First-principles data

tetragonal TaNbRuRh intermetallic in I4̄m2
functional: r2SCAN
mean atoms-in-molecules (AIM) basin volume for Ta: 13.9 Å^3
mean atoms-in-molecules (AIM) basin volume for Nb: 13.3 Å^3
mean atoms-in-molecules (AIM) basin volume for Ru: 18.0 Å^3
mean atoms-in-molecules (AIM) basin volume for Rh: 17.7 Å^3